Sc2Ir2B in P2/m / r2SCAN meta-GGA / magnetic moment per atom 0.00 μ_B/atom
AlNb2O6 in P42/mnm / DFT (PBEsol) / magnetic moment per atom 0.00 μ_B/atom